Calculated properties

DFT-r2SCAN gives AuMgPtY in F-43m, cubic a L* (CIELAB colour) of 82, a colour parameter a* of 4, a b* value of 20 and a C* value in CIELAB color space of 20.
DFT-r2SCAN gives Al5Ni3Y2 in Cmc21, orthorhombic a L* (CIELAB colour) of 77, a colour parameter a* of 1, a b* value of -1 and a C* value in CIELAB color space of 1.
DFT-r2SCAN predicts that Ag4Ba3Pd2 in C2/m, monoclinic has a L* (CIELAB colour) of 74, a colour parameter a* of 1, a b* value of 5 and a C* value in CIELAB color space of 5.
DFT-r2SCAN predicts that Ti5TaNb2 in Cm has a L* (CIELAB colour) of 78, a colour parameter a* of 0.00, a b* value of -1 and a C* value in CIELAB color space of 1.